Calculated properties

formula & space group & case & method & remark & average distance between the defect Li and its 3 neighbouring Si atoms in a supercell of 64 lattice sites sampled at a single k-point [angstrom] & net spin magnetic moment [μB] \\
\hline
diamond cubic elemental silicon & Fd-3m, No. 227 & pair made of Pt on a lattice site and the Li interstitial, trigonal C_3v center, charge q = +1 & DFT-r2SCAN & the ground state's spin is unsure & 2.429 & 0 \\